Calculated properties

compound  system  theory  remark  optical permittivity perpendicular to c  optical permittivity along c
wurtzite ZnO:Li (4.17% of cation sites) with compensating O vacancies (2.08% of O sites)  zero pressure, one Zn46Li2O47 SQS  LDA  the same calculation in r2SCAN+rVV10 missed its lab check  4.94  4.96
wurtzite ZnO containing 8.33 at.% cadmium relative to total cations  (0001) thin film under +2% biaxial strain, one quasirandom Zn44Cd4O48 supercell  r2SCAN+rVV10  this method missed its lab check  4.63  4.58